Simulation summary

DFT (r2SCAN) predicts that Nb2Cu4AlGa [P4/mmm] has a lattice constant a of 2.828 Å, a lattice constant c of 6.925 Å, a density of 8.045 g/cm³, a mean distance to the nearest neighbour of 2.589 Å, a mean distance from Al to its 12 nearest neighbours of 2.629 Å and a mean distance from Ga to its 12 nearest neighbours of 2.629 Å.